Relaxed structures from a DFT study of these cases:
- H2 adsorbed on amorphous Al2O3 with 7.2 OH per nm², carrying the product of Ru(chd)(CO)3 → Ru(chd)(CO)2* + CO
- the reaction Ru(chd)(CO)2* + H2 → Ru(chd)(CO)2(H2) (which leaves the surface) on amorphous Al2O3 with 7.2 OH per nm², carrying the product of Ru(chd)(CO)3 → Ru(chd)(CO)2* + CO
- the reaction Ru(chd)(CO)2* + H2 → RuH(CO)2(chd·H)* (and then RuC8H10O2 leaves to the gas) on amorphous Al2O3 with 7.2 OH per nm², carrying the product of Ru(chd)(CO)3 → Ru(chd)(CO)2* + CO
- the reaction Ru(chd)(CO)2* + H2 → Ru(chd)(CO)(H2)* + CO on amorphous Al2O3 with 7.2 OH per nm², carrying the product of Ru(chd)(CO)3 → Ru(chd)(CO)2* + CO

They can include metastable forms and reference structures, such as a clean host or a free molecule. Learned potentials proposed many of the starting structures, and made any amorphous part.

A slab (Al36C8H24O63Ru), relaxed in r2SCAN+rVV10 with the first 52 atoms held:
132
Lattice="10.3634 0 0 -0.0736 10.699 0 0 0 30" pbc="T T F"
H 0.559 4.656 6
H 9.607 0.713 6.198
H 5.632 10.403 6.731
O 0.467 5.129 6.828
O 9.748 10.666 6.761
H 9.216 6.821 7.071
O 5.081 10.394 7.52
H 5.85 3.325 7.611
H 1.074 0.032 7.696
O 8.667 6.339 7.703
O 9.895 2.857 7.856
O 7.309 9.059 7.923
O 7.394 1.112 8.008
O 5.21 2.731 8.013
O 2.407 3.369 8.13
Al 9.449 4.684 8.081
Al 1.776 5.05 8.104
O 2.843 6.349 8.106
Al 8.641 10.293 8.097
O 1.708 0.529 8.281
Al 1.059 2.227 8.485
Al 5.694 1.061 8.626
O 7.882 4.029 8.639
O 9.609 8.793 8.656
Al 8.473 2.212 8.85
Al 5.698 9.097 8.78
Al 8.071 7.672 8.858
O 3.776 9.044 9.201
Al 3.864 3.176 9.336
O 0.419 4.942 9.326
O 9.387 0.712 9.424
Al 3.141 7.388 9.432
O 4.031 1.361 9.509
O 6.329 7.542 9.528
Al 2.936 10.63 9.5
O 5.972 10.427 9.972
Al 6.879 4.149 10.114
O 0.801 2.328 10.245
O 5.134 4.168 10.174
Al 10.305 8.272 10.16
O 1.593 7.613 10.329
O 9.011 7.104 10.36
O 7.605 2.534 10.503
O 2.728 4.054 10.619
Al 0.226 0.58 10.739
O 4.096 6.629 10.674
Al 0.954 4.024 10.782
O 1.936 10.629 10.955
O 7.274 5.504 11.122
Al 5.875 6.843 11.183
O 9.971 9.604 11.252
Al 4.009 4.947 11.604
Al 5.883 10.12 11.643
Al 8.892 5.927 11.704
O 10.07 4.557 11.958
Al 8.005 1.816 12.093
Al 1.991 7.279 12.078
O 9.728 1.312 12.205
O 6.371 8.45 12.195
O 4.382 10.535 12.51
O 6.877 0.551 12.58
O 2.477 5.653 12.562
O 5.233 5.976 12.618
O 0.287 7.444 12.676
Al 2.546 10.4 12.684
O 4.493 3.604 12.816
Al 10.098 9.146 12.902
O 2.753 8.528 13.067
O 7.599 3.113 13.179
O 2.301 1.44 13.297
O 8.629 5.94 13.509
O 0.895 10.24 13.524
Al 0.374 1.228 13.721
Al 3.502 2.551 13.798
Al 6.012 3.33 13.825
Al 9.707 4.355 13.836
Al 7.074 8.516 13.876
O 8.824 8.625 13.963
Al 5.348 0.22 14.052
Al 2.259 5.392 14.29
Al 5.147 6.147 14.32
O 0.22 2.893 14.362
O 5.042 1.899 14.501
Al 9.959 7.057 14.454
O 0.564 5.535 14.554
H 1.605 3.339 14.83
O 2.571 3.715 14.794
O 6.497 7.151 14.804
O 6.613 9.989 14.788
O 6.038 4.725 14.935
O 3.499 6.55 14.879
Al 2.857 8.343 14.924
O 3.868 9.956 14.936
O 9.442 0.834 14.957
Al 7.656 5.64 15.1
O 0.998 8.071 15.184
O 8.647 4.169 15.343
Al 8.034 10.659 15.689
Al 9.221 2.516 15.78
O 8.867 6.769 15.938
H 3.862 10.216 15.886
H 2.384 0.907 16.107
H 0.827 8.323 16.101
O 7.59 1.61 16.248
H 8.589 7.625 16.333
O 3.022 8.393 16.737
O 8.512 9.403 16.804
H 7.083 1.762 17.049
H 3.06 7.526 17.143
C 2.506 0.92 17.19
H 3.984 2.477 17.242
O 10.093 2.538 17.27
H 0.587 10.424 17.417
H 2.335 3.016 17.528
H 10.187 3.373 17.726
H 8.152 9.473 17.691
C 3.052 2.219 17.755
C 1.48 0.237 17.914
C 5.132 10.39 18.179
O 6.284 0.136 18.256
Ru 3.355 9.924 18.348
C 1.671 0.126 19.299
C 3.271 2.106 19.271
H 4.314 2.309 19.529
C 3.681 8.625 19.669
C 2.907 0.72 19.768
H 2.67 2.851 19.805
H 0.914 10.268 19.928
O 3.899 7.864 20.506
H 3.164 0.533 20.806
H 5.981 10.586 21.175
H 5.825 10.095 21.71

A slab (Al36C8H22O63Ru), relaxed in r2SCAN+rVV10 with the first 52 atoms held:
130
Lattice="10.3634 0 0 -0.0736 10.699 0 0 0 30" pbc="T T F"
H 0.559 4.656 6
H 9.607 0.713 6.198
H 5.632 10.403 6.731
O 0.467 5.129 6.828
O 9.748 10.666 6.761
H 9.216 6.821 7.071
O 5.081 10.394 7.52
H 5.85 3.325 7.611
H 1.074 0.032 7.696
O 8.667 6.339 7.703
O 9.895 2.857 7.856
O 7.309 9.059 7.923
O 7.394 1.112 8.008
O 5.21 2.731 8.013
O 2.407 3.369 8.13
Al 9.449 4.684 8.081
Al 1.776 5.05 8.104
O 2.843 6.349 8.106
Al 8.641 10.293 8.097
O 1.708 0.529 8.281
Al 1.059 2.227 8.485
Al 5.694 1.061 8.626
O 7.882 4.029 8.639
O 9.609 8.793 8.656
Al 8.473 2.212 8.85
Al 5.698 9.097 8.78
Al 8.071 7.672 8.858
O 3.776 9.044 9.201
Al 3.864 3.176 9.336
O 0.419 4.942 9.326
O 9.387 0.712 9.424
Al 3.141 7.388 9.432
O 4.031 1.361 9.509
O 6.329 7.542 9.528
Al 2.936 10.63 9.5
O 5.972 10.427 9.972
Al 6.879 4.149 10.114
O 0.801 2.328 10.245
O 5.134 4.168 10.174
Al 10.305 8.272 10.16
O 1.593 7.613 10.329
O 9.011 7.104 10.36
O 7.605 2.534 10.503
O 2.728 4.054 10.619
Al 0.226 0.58 10.739
O 4.096 6.629 10.674
Al 0.954 4.024 10.782
O 1.936 10.629 10.955
O 7.274 5.504 11.122
Al 5.875 6.843 11.183
O 9.971 9.604 11.252
Al 4.009 4.947 11.604
Al 5.883 10.12 11.643
Al 8.891 5.927 11.704
O 10.07 4.557 11.959
Al 8.005 1.815 12.093
Al 1.991 7.279 12.078
O 9.728 1.312 12.205
O 6.371 8.449 12.194
O 4.382 10.535 12.51
O 6.877 0.551 12.579
O 2.477 5.653 12.562
O 5.233 5.976 12.617
O 0.287 7.445 12.677
Al 2.546 10.4 12.684
O 4.493 3.604 12.816
Al 10.097 9.147 12.902
O 2.754 8.528 13.067
O 7.599 3.113 13.179
O 2.301 1.441 13.297
O 8.629 5.941 13.509
O 0.895 10.24 13.525
Al 0.374 1.228 13.722
Al 3.501 2.552 13.797
Al 6.012 3.329 13.825
Al 9.707 4.355 13.836
Al 7.074 8.516 13.876
O 8.824 8.626 13.964
Al 5.347 0.22 14.052
Al 2.259 5.393 14.29
Al 5.148 6.146 14.319
O 0.219 2.893 14.363
O 5.041 1.899 14.5
Al 9.959 7.058 14.454
O 0.564 5.535 14.554
H 1.605 3.339 14.83
O 2.57 3.715 14.793
O 6.497 7.151 14.804
O 6.612 9.989 14.787
O 6.038 4.724 14.934
O 3.5 6.549 14.878
Al 2.858 8.343 14.924
O 3.865 9.958 14.935
O 9.441 0.834 14.957
Al 7.656 5.64 15.1
O 1 8.071 15.186
O 8.646 4.169 15.343
Al 8.032 10.659 15.688
Al 9.219 2.516 15.78
O 8.867 6.769 15.938
H 3.858 10.219 15.885
H 2.377 0.903 16.098
H 0.833 8.313 16.106
O 7.587 1.609 16.247
H 8.588 7.625 16.333
O 3.029 8.392 16.736
O 8.506 9.405 16.805
H 7.081 1.76 17.049
H 3.079 7.525 17.14
C 2.491 0.916 17.182
H 3.969 2.47 17.253
O 10.087 2.538 17.272
H 0.581 10.406 17.394
H 2.317 3.013 17.506
C 3.028 2.217 17.75
H 10.173 3.372 17.732
H 8.154 9.48 17.695
C 1.465 0.225 17.898
C 5.121 10.404 18.189
O 6.272 0.151 18.266
Ru 3.345 9.927 18.348
C 1.645 0.114 19.284
C 3.22 2.111 19.27
H 4.252 2.338 19.548
C 3.672 8.631 19.671
C 2.872 0.72 19.762
H 2.592 2.845 19.79
H 0.888 10.249 19.907
O 3.892 7.874 20.511
H 3.121 0.536 20.803

A slab (Al36C8H24O63Ru), relaxed in r2SCAN+rVV10 with the first 52 atoms held:
132
Lattice="10.3634 0 0 -0.0736 10.699 0 0 0 30" pbc="T T F"
H 0.559 4.656 6
H 9.607 0.713 6.198
H 5.632 10.403 6.731
O 0.467 5.129 6.828
O 9.748 10.666 6.761
H 9.216 6.821 7.071
O 5.081 10.394 7.52
H 5.85 3.325 7.611
H 1.074 0.032 7.696
O 8.667 6.339 7.703
O 9.895 2.857 7.856
O 7.309 9.059 7.923
O 7.394 1.112 8.008
O 5.21 2.731 8.013
O 2.407 3.369 8.13
Al 9.449 4.684 8.081
Al 1.776 5.05 8.104
O 2.843 6.349 8.106
Al 8.641 10.293 8.097
O 1.708 0.529 8.281
Al 1.059 2.227 8.485
Al 5.694 1.061 8.626
O 7.882 4.029 8.639
O 9.609 8.793 8.656
Al 8.473 2.212 8.85
Al 5.698 9.097 8.78
Al 8.071 7.672 8.858
O 3.776 9.044 9.201
Al 3.864 3.176 9.336
O 0.419 4.942 9.326
O 9.387 0.712 9.424
Al 3.141 7.388 9.432
O 4.031 1.361 9.509
O 6.329 7.542 9.528
Al 2.936 10.63 9.5
O 5.972 10.427 9.972
Al 6.879 4.149 10.114
O 0.801 2.328 10.245
O 5.134 4.168 10.174
Al 10.305 8.272 10.16
O 1.593 7.613 10.329
O 9.011 7.104 10.36
O 7.605 2.534 10.503
O 2.728 4.054 10.619
Al 0.226 0.58 10.739
O 4.096 6.629 10.674
Al 0.954 4.024 10.782
O 1.936 10.629 10.955
O 7.274 5.504 11.122
Al 5.875 6.843 11.183
O 9.971 9.604 11.252
Al 4.009 4.947 11.604
Al 5.883 10.12 11.643
Al 8.891 5.927 11.704
O 10.07 4.557 11.958
Al 8.006 1.816 12.092
Al 1.991 7.279 12.078
O 9.729 1.312 12.205
O 6.371 8.449 12.194
O 4.382 10.535 12.51
O 6.878 0.551 12.579
O 2.477 5.653 12.562
O 5.233 5.976 12.618
O 0.287 7.445 12.676
Al 2.546 10.4 12.684
O 4.494 3.604 12.816
Al 10.097 9.147 12.902
O 2.753 8.528 13.067
O 7.599 3.113 13.179
O 2.301 1.441 13.297
O 8.629 5.94 13.509
O 0.895 10.24 13.525
Al 0.374 1.227 13.722
Al 3.501 2.552 13.797
Al 6.012 3.329 13.825
Al 9.707 4.354 13.836
Al 7.073 8.516 13.876
O 8.823 8.625 13.964
Al 5.346 0.22 14.053
Al 2.258 5.392 14.29
Al 5.147 6.147 14.319
O 0.22 2.892 14.363
O 5.041 1.899 14.501
Al 9.959 7.057 14.454
O 0.563 5.534 14.554
H 1.604 3.338 14.829
O 2.57 3.715 14.793
O 6.497 7.151 14.804
O 6.611 9.988 14.787
O 6.038 4.724 14.935
O 3.5 6.549 14.879
Al 2.856 8.343 14.923
O 3.863 9.959 14.935
O 9.441 0.834 14.956
Al 7.656 5.64 15.1
O 0.999 8.07 15.185
O 8.646 4.168 15.344
Al 8.033 10.658 15.688
Al 9.219 2.515 15.781
O 8.867 6.769 15.938
H 3.854 10.222 15.884
H 2.383 0.907 16.101
H 0.832 8.313 16.105
O 7.588 1.608 16.25
H 8.589 7.625 16.333
O 3.025 8.393 16.736
O 8.509 9.403 16.804
H 7.084 1.76 17.052
H 3.078 7.526 17.14
C 2.502 0.92 17.185
H 3.98 2.476 17.245
O 10.088 2.537 17.272
H 0.587 10.418 17.404
H 2.329 3.016 17.516
H 10.186 3.373 17.726
H 8.15 9.475 17.691
C 3.044 2.22 17.75
C 1.475 0.234 17.904
C 5.13 10.391 18.189
O 6.284 0.129 18.265
Ru 3.351 9.926 18.348
C 1.66 0.125 19.291
C 3.252 2.11 19.269
H 4.29 2.322 19.535
C 3.673 8.625 19.667
C 2.893 0.723 19.764
H 2.641 2.852 19.796
H 0.902 10.264 19.916
O 3.89 7.861 20.502
H 3.145 0.537 20.804
H 6.98 5.304 24.661
H 6.417 5.437 25.124

A slab (Al36C7H24O62Ru), relaxed in r2SCAN+rVV10 with the first 52 atoms held:
130
Lattice="10.3634 0 0 -0.0736 10.699 0 0 0 30" pbc="T T F"
H 0.559 4.656 6
H 9.607 0.713 6.198
H 5.632 10.403 6.731
O 0.467 5.129 6.828
O 9.748 10.666 6.761
H 9.216 6.821 7.071
O 5.081 10.394 7.52
H 5.85 3.325 7.611
H 1.074 0.032 7.696
O 8.667 6.339 7.703
O 9.895 2.857 7.856
O 7.309 9.059 7.923
O 7.394 1.112 8.008
O 5.21 2.731 8.013
O 2.407 3.369 8.13
Al 9.449 4.684 8.081
Al 1.776 5.05 8.104
O 2.843 6.349 8.106
Al 8.641 10.293 8.097
O 1.708 0.529 8.281
Al 1.059 2.227 8.485
Al 5.694 1.061 8.626
O 7.882 4.029 8.639
O 9.609 8.793 8.656
Al 8.473 2.212 8.85
Al 5.698 9.097 8.78
Al 8.071 7.672 8.858
O 3.776 9.044 9.201
Al 3.864 3.176 9.336
O 0.419 4.942 9.326
O 9.387 0.712 9.424
Al 3.141 7.388 9.432
O 4.031 1.361 9.509
O 6.329 7.542 9.528
Al 2.936 10.63 9.5
O 5.972 10.427 9.972
Al 6.879 4.149 10.114
O 0.801 2.328 10.245
O 5.134 4.168 10.174
Al 10.305 8.272 10.16
O 1.593 7.613 10.329
O 9.011 7.104 10.36
O 7.605 2.534 10.503
O 2.728 4.054 10.619
Al 0.226 0.58 10.739
O 4.096 6.629 10.674
Al 0.954 4.024 10.782
O 1.936 10.629 10.955
O 7.274 5.504 11.122
Al 5.875 6.843 11.183
O 9.971 9.604 11.252
Al 4.009 4.947 11.604
Al 5.883 10.122 11.645
Al 8.892 5.927 11.703
O 10.071 4.557 11.959
Al 8.007 1.815 12.092
Al 1.992 7.279 12.078
O 9.73 1.313 12.206
O 6.369 8.449 12.194
O 4.382 10.534 12.516
O 6.882 0.549 12.577
O 2.477 5.654 12.562
O 5.233 5.974 12.617
O 0.288 7.445 12.676
Al 2.545 10.4 12.683
O 4.494 3.603 12.816
Al 10.096 9.146 12.902
O 2.753 8.529 13.068
O 7.6 3.112 13.18
O 2.301 1.439 13.299
O 8.63 5.94 13.508
O 0.894 10.239 13.524
Al 0.373 1.226 13.724
Al 3.501 2.55 13.797
Al 6.013 3.327 13.825
Al 9.707 4.354 13.836
Al 7.073 8.516 13.874
O 8.823 8.623 13.962
Al 5.339 0.215 14.063
Al 2.258 5.392 14.289
Al 5.148 6.145 14.318
O 0.219 2.892 14.365
O 5.041 1.898 14.502
Al 9.959 7.057 14.453
O 0.563 5.534 14.554
H 1.603 3.337 14.825
O 2.569 3.715 14.791
O 6.497 7.15 14.803
O 6.611 9.987 14.786
O 6.038 4.723 14.934
O 3.501 6.547 14.88
Al 2.856 8.342 14.925
O 3.87 9.951 14.948
O 9.441 0.833 14.959
Al 7.657 5.64 15.098
O 0.998 8.072 15.185
O 8.646 4.169 15.343
Al 8.031 10.656 15.689
Al 9.216 2.514 15.782
O 8.867 6.769 15.938
H 3.869 10.19 15.906
H 2.353 0.819 16.12
H 0.836 8.307 16.108
O 7.588 1.606 16.249
H 8.59 7.629 16.328
O 3.022 8.381 16.739
O 8.508 9.398 16.802
H 7.076 1.75 17.048
H 3.134 7.512 17.125
C 2.481 0.863 17.204
H 3.947 2.426 17.183
O 10.077 2.546 17.278
H 2.299 2.976 17.46
H 0.513 10.422 17.49
C 3.019 2.19 17.712
H 10.211 3.396 17.696
H 8.094 9.456 17.667
C 1.434 0.218 17.955
O 6.276 0.056 18.196
C 5.108 10.332 18.163
Ru 3.32 9.94 18.326
C 3.255 2.125 19.227
C 1.666 0.145 19.332
H 3.214 8.539 19.395
H 4.297 2.348 19.467
H 2.647 2.877 19.747
H 3.873 9.008 19.696
C 2.918 0.741 19.751
H 0.929 10.296 19.991
H 3.2 0.574 20.788

A slab (Al36C8H22O63Ru), relaxed in r2SCAN+rVV10 with the first 52 atoms held:
130
Lattice="10.3634 0 0 -0.0736 10.699 0 0 0 30" pbc="T T F"
H 0.559 4.656 6
H 9.607 0.713 6.198
H 5.632 10.403 6.731
O 0.467 5.129 6.828
O 9.748 10.666 6.761
H 9.216 6.821 7.071
O 5.081 10.394 7.52
H 5.85 3.325 7.611
H 1.074 0.032 7.696
O 8.667 6.339 7.703
O 9.895 2.857 7.856
O 7.309 9.059 7.923
O 7.394 1.112 8.008
O 5.21 2.731 8.013
O 2.407 3.369 8.13
Al 9.449 4.684 8.081
Al 1.776 5.05 8.104
O 2.843 6.349 8.106
Al 8.641 10.293 8.097
O 1.708 0.529 8.281
Al 1.059 2.227 8.485
Al 5.694 1.061 8.626
O 7.882 4.029 8.639
O 9.609 8.793 8.656
Al 8.473 2.212 8.85
Al 5.698 9.097 8.78
Al 8.071 7.672 8.858
O 3.776 9.044 9.201
Al 3.864 3.176 9.336
O 0.419 4.942 9.326
O 9.387 0.712 9.424
Al 3.141 7.388 9.432
O 4.031 1.361 9.509
O 6.329 7.542 9.528
Al 2.936 10.63 9.5
O 5.972 10.427 9.972
Al 6.879 4.149 10.114
O 0.801 2.328 10.245
O 5.134 4.168 10.174
Al 10.305 8.272 10.16
O 1.593 7.613 10.329
O 9.011 7.104 10.36
O 7.605 2.534 10.503
O 2.728 4.054 10.619
Al 0.226 0.58 10.739
O 4.096 6.629 10.674
Al 0.954 4.024 10.782
O 1.936 10.629 10.955
O 7.274 5.504 11.122
Al 5.875 6.843 11.183
O 9.971 9.604 11.252
Al 4.009 4.947 11.604
Al 5.882 10.12 11.644
Al 8.892 5.927 11.704
O 10.07 4.557 11.958
Al 8.005 1.815 12.093
Al 1.991 7.278 12.078
O 9.728 1.313 12.204
O 6.371 8.45 12.195
O 4.382 10.535 12.51
O 6.877 0.551 12.58
O 2.477 5.653 12.562
O 5.233 5.976 12.618
O 0.286 7.443 12.675
Al 2.546 10.4 12.684
O 4.493 3.604 12.816
Al 10.098 9.146 12.902
O 2.752 8.529 13.066
O 7.599 3.113 13.179
O 2.301 1.441 13.297
O 8.629 5.94 13.509
O 0.895 10.241 13.524
Al 0.374 1.228 13.721
Al 3.502 2.551 13.797
Al 6.012 3.33 13.825
Al 9.707 4.355 13.836
Al 7.074 8.516 13.876
O 8.824 8.624 13.962
Al 5.347 0.22 14.053
Al 2.259 5.392 14.29
Al 5.147 6.148 14.32
O 0.22 2.893 14.362
O 5.042 1.899 14.501
Al 9.958 7.057 14.453
O 0.564 5.535 14.554
H 1.605 3.339 14.829
O 2.571 3.715 14.794
O 6.497 7.152 14.804
O 6.614 9.989 14.789
O 6.037 4.725 14.934
O 3.499 6.551 14.879
Al 2.856 8.344 14.924
O 3.866 9.957 14.936
O 9.441 0.835 14.955
Al 7.656 5.639 15.1
O 0.996 8.072 15.182
O 8.647 4.168 15.343
Al 8.036 10.658 15.69
Al 9.222 2.516 15.781
O 8.867 6.768 15.938
H 3.858 10.219 15.886
H 2.38 0.903 16.111
H 0.82 8.336 16.095
O 7.593 1.607 16.255
H 8.59 7.625 16.332
O 3.019 8.396 16.738
O 8.52 9.401 16.8
H 7.091 1.758 17.059
H 3.043 7.529 17.144
C 2.517 0.92 17.193
H 3.992 2.48 17.211
O 10.095 2.537 17.269
H 2.35 3.016 17.53
H 0.59 10.44 17.451
C 3.073 2.221 17.743
H 10.197 3.373 17.723
H 8.159 9.47 17.688
C 1.493 0.25 17.933
C 5.148 10.365 18.182
O 6.307 0.094 18.262
Ru 3.364 9.924 18.35
C 1.701 0.149 19.317
C 3.324 2.111 19.255
H 4.376 2.297 19.487
C 3.677 8.618 19.668
C 2.949 0.734 19.766
H 2.751 2.872 19.799
H 0.947 10.301 19.959
O 3.893 7.854 20.503
H 3.216 0.55 20.802

A slab (Al36C7H24O62Ru), relaxed in r2SCAN+rVV10 with the first 52 atoms held:
130
Lattice="10.3634 0 0 -0.0736 10.699 0 0 0 30" pbc="T T F"
H 0.559 4.656 6
H 9.607 0.713 6.198
H 5.632 10.403 6.731
O 0.467 5.129 6.828
O 9.748 10.666 6.761
H 9.216 6.821 7.071
O 5.081 10.394 7.52
H 5.85 3.325 7.611
H 1.074 0.032 7.696
O 8.667 6.339 7.703
O 9.895 2.857 7.856
O 7.309 9.059 7.923
O 7.394 1.112 8.008
O 5.21 2.731 8.013
O 2.407 3.369 8.13
Al 9.449 4.684 8.081
Al 1.776 5.05 8.104
O 2.843 6.349 8.106
Al 8.641 10.293 8.097
O 1.708 0.529 8.281
Al 1.059 2.227 8.485
Al 5.694 1.061 8.626
O 7.882 4.029 8.639
O 9.609 8.793 8.656
Al 8.473 2.212 8.85
Al 5.698 9.097 8.78
Al 8.071 7.672 8.858
O 3.776 9.044 9.201
Al 3.864 3.176 9.336
O 0.419 4.942 9.326
O 9.387 0.712 9.424
Al 3.141 7.388 9.432
O 4.031 1.361 9.509
O 6.329 7.542 9.528
Al 2.936 10.63 9.5
O 5.972 10.427 9.972
Al 6.879 4.149 10.114
O 0.801 2.328 10.245
O 5.134 4.168 10.174
Al 10.305 8.272 10.16
O 1.593 7.613 10.329
O 9.011 7.104 10.36
O 7.605 2.534 10.503
O 2.728 4.054 10.619
Al 0.226 0.58 10.739
O 4.096 6.629 10.674
Al 0.954 4.024 10.782
O 1.936 10.629 10.955
O 7.274 5.504 11.122
Al 5.875 6.843 11.183
O 9.971 9.604 11.252
Al 4.009 4.947 11.604
Al 5.883 10.122 11.645
Al 8.892 5.927 11.703
O 10.07 4.557 11.959
Al 8.007 1.815 12.092
Al 1.991 7.279 12.078
O 9.73 1.313 12.205
O 6.369 8.449 12.194
O 4.382 10.534 12.516
O 6.882 0.55 12.577
O 2.477 5.654 12.561
O 5.233 5.975 12.617
O 0.287 7.444 12.676
Al 2.545 10.399 12.683
O 4.494 3.603 12.816
Al 10.096 9.146 12.902
O 2.753 8.528 13.068
O 7.6 3.113 13.179
O 2.301 1.439 13.298
O 8.629 5.94 13.508
O 0.894 10.239 13.524
Al 0.374 1.226 13.723
Al 3.501 2.55 13.797
Al 6.013 3.327 13.825
Al 9.706 4.353 13.835
Al 7.073 8.515 13.874
O 8.822 8.623 13.962
Al 5.338 0.215 14.063
Al 2.258 5.391 14.288
Al 5.147 6.145 14.318
O 0.219 2.892 14.364
O 5.041 1.898 14.502
Al 9.959 7.057 14.453
O 0.563 5.534 14.554
H 1.603 3.337 14.825
O 2.569 3.714 14.791
O 6.496 7.15 14.803
O 6.611 9.987 14.787
O 6.038 4.723 14.934
O 3.5 6.547 14.879
Al 2.856 8.342 14.925
O 3.866 9.953 14.947
O 9.44 0.833 14.957
Al 7.656 5.639 15.098
O 0.997 8.072 15.185
O 8.646 4.168 15.343
Al 8.032 10.656 15.688
Al 9.217 2.514 15.781
O 8.867 6.768 15.938
H 3.864 10.195 15.905
H 2.353 0.829 16.124
H 0.83 8.319 16.104
O 7.589 1.606 16.25
H 8.589 7.628 16.328
O 3.024 8.381 16.738
O 8.511 9.398 16.802
H 7.078 1.75 17.05
H 3.116 7.511 17.127
C 2.491 0.87 17.207
H 3.958 2.433 17.172
O 10.08 2.545 17.276
H 2.314 2.982 17.472
H 0.52 10.438 17.507
C 3.036 2.195 17.712
H 10.214 3.395 17.695
H 8.103 9.459 17.67
C 1.448 0.229 17.965
O 6.285 0.058 18.207
C 5.119 10.333 18.161
Ru 3.328 9.941 18.319
C 3.291 2.125 19.224
C 1.691 0.154 19.341
H 3.19 8.554 19.405
H 4.338 2.338 19.451
H 3.911 8.957 19.649
C 2.948 0.743 19.751
H 2.697 2.882 19.753
H 0.956 10.307 20.005
H 3.238 0.571 20.785

A slab (Al36C8H24O63Ru), relaxed in r2SCAN+rVV10 with the first 52 atoms held:
132
Lattice="10.3634 0 0 -0.0736 10.699 0 0 0 30" pbc="T T F"
H 0.559 4.656 6
H 9.607 0.713 6.198
H 5.632 10.403 6.731
O 0.467 5.129 6.828
O 9.748 10.666 6.761
H 9.216 6.821 7.071
O 5.081 10.394 7.52
H 5.85 3.325 7.611
H 1.074 0.032 7.696
O 8.667 6.339 7.703
O 9.895 2.857 7.856
O 7.309 9.059 7.923
O 7.394 1.112 8.008
O 5.21 2.731 8.013
O 2.407 3.369 8.13
Al 9.449 4.684 8.081
Al 1.776 5.05 8.104
O 2.843 6.349 8.106
Al 8.641 10.293 8.097
O 1.708 0.529 8.281
Al 1.059 2.227 8.485
Al 5.694 1.061 8.626
O 7.882 4.029 8.639
O 9.609 8.793 8.656
Al 8.473 2.212 8.85
Al 5.698 9.097 8.78
Al 8.071 7.672 8.858
O 3.776 9.044 9.201
Al 3.864 3.176 9.336
O 0.419 4.942 9.326
O 9.387 0.712 9.424
Al 3.141 7.388 9.432
O 4.031 1.361 9.509
O 6.329 7.542 9.528
Al 2.936 10.63 9.5
O 5.972 10.427 9.972
Al 6.879 4.149 10.114
O 0.801 2.328 10.245
O 5.134 4.168 10.174
Al 10.305 8.272 10.16
O 1.593 7.613 10.329
O 9.011 7.104 10.36
O 7.605 2.534 10.503
O 2.728 4.054 10.619
Al 0.226 0.58 10.739
O 4.096 6.629 10.674
Al 0.954 4.024 10.782
O 1.936 10.629 10.955
O 7.274 5.504 11.122
Al 5.875 6.843 11.183
O 9.971 9.604 11.252
Al 4.009 4.947 11.604
Al 5.879 10.115 11.638
Al 8.891 5.925 11.707
O 10.075 4.557 11.967
Al 8.004 1.817 12.096
Al 1.99 7.286 12.077
O 9.73 1.319 12.208
O 6.374 8.449 12.194
O 4.379 10.541 12.495
O 6.867 0.551 12.582
O 2.471 5.658 12.552
O 5.236 5.974 12.616
O 0.292 7.457 12.687
Al 2.543 10.413 12.683
O 4.483 3.607 12.82
Al 10.101 9.158 12.907
O 2.755 8.535 13.062
O 7.582 3.113 13.174
O 2.291 1.46 13.262
O 8.635 5.947 13.513
O 0.894 10.252 13.539
Al 0.374 1.243 13.736
Al 3.492 2.55 13.804
Al 6 3.338 13.82
Al 9.717 4.362 13.85
Al 7.077 8.516 13.874
Al 5.366 0.236 14.021
O 8.828 8.633 13.973
Al 2.26 5.398 14.277
Al 5.151 6.148 14.316
O 0.224 2.902 14.404
O 5.04 1.901 14.5
Al 9.966 7.075 14.469
O 0.569 5.553 14.562
O 2.581 3.735 14.792
O 6.5 7.152 14.801
O 6.606 9.987 14.784
O 9.39 0.856 14.925
H 1.625 3.348 14.851
O 6.035 4.728 14.937
O 3.501 6.549 14.861
Al 2.878 8.337 14.915
O 3.873 9.966 14.905
Al 7.657 5.641 15.098
O 1.021 8.09 15.214
O 8.637 4.165 15.337
Al 8.018 10.66 15.684
Al 9.195 2.516 15.803
O 8.868 6.769 15.945
H 3.877 10.199 15.854
H 0.79 8.536 16.041
O 2.033 1.474 16.33
O 7.583 1.585 16.31
H 8.573 7.616 16.347
O 3.198 8.356 16.714
O 8.448 9.385 16.79
C 2.381 0.596 17.003
H 7.061 1.755 17.096
H 3.128 7.494 17.127
H 1.141 5.568 17.254
O 9.918 2.519 17.374
H 0.395 2.958 17.494
H 1.772 5.37 17.601
H 8.543 9.59 17.721
H 0.317 8.571 18.133
Ru 2.9 9.994 18.189
C 4.683 10.562 18.248
O 5.827 0.302 18.335
H 10.078 0.291 18.48
C 0.869 9.249 18.78
C 0.083 10.435 19.31
H 2.069 7.575 19.579
C 1.866 8.642 19.605
H 0.992 1.693 19.696
H 9.625 10.075 19.944
C 2.507 0.219 20.06
C 1.065 0.684 20.108
C 2.709 9.518 20.315
H 3.225 0.925 20.468
H 3.539 9.157 20.91
H 0.741 0.75 21.154
